DFT results

compound; symmetry; case; method; remark; result
CTa; Fm-3m; suspended 1.01 nm diameter [100]-oriented nanowire, longitudinal transport at 300 K, one 32-atom Ta16C16 unit per period; RPBE on rescaled r2SCAN geometries; not checked against measurements; "ballistic conductance Gb 10.0 G₀; ballistic conductance per unit cross-sectional area 0.957 ×10¹⁵ S/m²; specific ballistic conductance (G/A) divided by its bulk value 1.03; (σ/τ)/(σ/τ)_bulk at equal constant τ 0.701"
AlOs; Pm-3m; suspended 0.48 nm diameter [100]-oriented nanowire, longitudinal transport at 300 K, one 4-atom Al2Os2 unit per period; PBEsol + non-self-consistent spin-orbit coupling on rescaled r2SCAN geometries; not checked against measurements; "Sharvin conductance at a Fermi-level offset of -0.2 eV 3.62 G₀; Sharvin conductance at a Fermi-level offset of -0.1 eV 4.84 G₀; Sharvin conductance at a Fermi-level offset of +0.1 eV 3.40 G₀; Sharvin conductance at a Fermi-level offset of +0.2 eV 2.92 G₀"
NTi; Fm-3m; suspended 1.26 nm diameter [111]-oriented nanowire, longitudinal transport at 300 K, one 96-atom Ti48N48 unit per period; r²SCAN; "not checked against measurements; magnetic here, unlike the bulk, perhaps spuriously"; "Sharvin conductance at a Fermi-level offset of -0.2 eV 4.91 G₀; Sharvin conductance at a Fermi-level offset of -0.1 eV 5.43 G₀; Sharvin conductance at a Fermi-level offset of +0.1 eV 5.19 G₀; Sharvin conductance at a Fermi-level offset of +0.2 eV 5.17 G₀"
Si2Ti; Fddd; suspended 1.28 nm diameter [001]-oriented nanowire, a < b < c setting, 78 atoms per wire unit cell, composition Ti26Si52, T = 300 K, transport along the wire axis; PBEsol on rescaled r2SCAN geometries; "not checked against measurements; partly reconstructed from the ideal cut; functionals differ widely on its moments; very sensitive to the Fermi level"; "ballistic conductance Gb 1.22 G₀; ballistic conductance per unit cross-sectional area 0.0745 ×10¹⁵ S/m²; specific ballistic conductance (G/A) divided by its bulk value 0.138; (σ/τ)/(σ/τ)_bulk at equal constant τ 0.0183; percentage of ballistic conductance from the spin channel that dominates transport 51 %"
RhSi; Pnma; suspended 0.79 nm diameter [100]-oriented nanowire, longitudinal transport at 300 K, one 20-atom Rh10Si10 unit per period; PBEsol + non-self-consistent spin-orbit coupling on rescaled r2SCAN geometries; "not checked against measurements; partly reconstructed from the ideal cut; gapped, so only thermal carriers conduct and the value is very unsure"; "ballistic conductance Gb 0.225 G₀; ballistic conductance per unit cross-sectional area 0.0356 ×10¹⁵ S/m²; specific ballistic conductance (G/A) divided by its bulk value 0.302; (σ/τ)/(σ/τ)_bulk at equal constant τ 0.179"
PdSi; Pnma; suspended 0.45 nm diameter [100]-oriented nanowire, longitudinal transport at 300 K, one 6-atom Pd3Si3 unit per period; RPBE on rescaled r2SCAN geometries; "not checked against measurements; partly reconstructed from the ideal cut; gapped, so only thermal carriers conduct and the value is very unsure"; "ballistic conductance Gb 0.0038 G₀; ballistic conductance per unit cross-sectional area 0.0018 ×10¹⁵ S/m²; specific ballistic conductance (G/A) divided by its bulk value 0.0031; (σ/τ)/(σ/τ)_bulk at equal constant τ 0.0008"
Al3Ni2; P-3m1; suspended 1.06 nm diameter [0001]-oriented nanowire, longitudinal transport at 300 K, one 32-atom Al19Ni13 unit per period; PBEsol on rescaled r2SCAN geometries; not checked against measurements; "ballistic conductance Gb 8.97 G₀; ballistic conductance per unit cross-sectional area 0.784 ×10¹⁵ S/m²; specific ballistic conductance (G/A) divided by its bulk value 1.70; (σ/τ)/(σ/τ)_bulk at equal constant τ 1.14"
AlSc; Pm-3m; suspended 0.78 nm diameter [110]-oriented nanowire, longitudinal transport at 300 K, one 12-atom Al6Sc6 unit per period; RPBE on rescaled r2SCAN geometries; not checked against measurements; "Sharvin conductance at a Fermi-level offset of -0.2 eV 1.40 G₀; Sharvin conductance at a Fermi-level offset of -0.1 eV 1.62 G₀; Sharvin conductance at a Fermi-level offset of +0.1 eV 1.63 G₀; Sharvin conductance at a Fermi-level offset of +0.2 eV 1.78 G₀"